DFT results

cubic IrCoNiAl intermetallic [F-43m, no. 216] was studied in r2SCAN (remark: doubtful: it includes the strain energy of another functional's geometry), where its formation energy equals -0.36 eV per atom.

Within PET-OMat-S (machine-learned potential), cubic iron monoarsenide (FeAs) [Fm-3m, no. 225] (remark: not the ground state) is found to have a formation energy of 0.24 eV per atom. Measurements on FeAs (westerveldite, Pnma) find a formation enthalpy of -43.51 kJ/mol (298.15 K).

Within WC, tetragonal InCuO (indium copper oxide) [P4₂22, no. 93] (remark: doubtful: it includes the strain energy of another functional's geometry) is found to have a formation energy of -0.39 eV per atom.

Within r2SCAN, tetragonal Ti₂Ni intermetallic [I4/mcm, no. 140] is found to have a formation energy of -0.27 eV per atom. As measured, Ti2Ni (Fd-3m) has a formation enthalpy of -83.68 kJ/mol (298 K).

Within PBEsol, tetragonal SrCu₂Ge₂ (strontium copper germanide) [I4/mmm, no. 139] is found to have a formation energy of -0.41 eV per atom.

Within MACE-MPA-0 (machine-learned potential), TiNbN2 [P-6m2] is found to have a formation energy of -1.28 eV per atom.

hexagonal Ti₂P₄Te [P-6m2, no. 187] was studied in PBE, where its formation energy equals 0.02 eV per atom.

Within RPBE, Sr2NbSnO6 [C2/m] (remark: doubtful: it includes the strain energy of another functional's geometry) is found to have a formation energy of -2.31 eV per atom.

rhombohedral PbHgS₂ (lead mercury sulfide) [R3m, no. 160] was studied in MACE-MPA-0 (machine-learned potential), where its formation energy equals -0.22 eV per atom.

monoclinic Sn₄S₅Se₃ [Pm, no. 6] (Pm-type order, 33% pairs of dissimilar atoms) was studied in MACE-MPA-0+D3(BJ) (machine-learned potential), where its formation energy equals -0.49 eV per atom.

trigonal Hf₂SSe₂Te [P3m1, no. 156] was studied in rev-vdW-DF2, where its formation energy equals -1.12 eV per atom.

chalcopyrite silver aluminum disulfide was studied in PBE+D3(BJ), where its formation energy equals -0.82 eV per atom.